Computed values

- CsCl-type SrTe (Pm-3m): AFQMC on cohesion (against r2SCAN+rVV10) change in cohesive energy on going from DFT to auxiliary-field QMC -0.25 eV per atom
- Sr4As2O (I4/mmm): AFQMC on cohesion (against r2SCAN) change in cohesive energy on going from DFT to auxiliary-field QMC -0.12 eV per atom
- SrAlSiH (P3m1): AFQMC on cohesion (against r2SCAN) change in cohesive energy on going from DFT to auxiliary-field QMC -0.04 eV per atom
- SrBe3O4 (P-62c): AFQMC on cohesion (against r2SCAN) change in cohesive energy on going from DFT to auxiliary-field QMC -0.13 eV per atom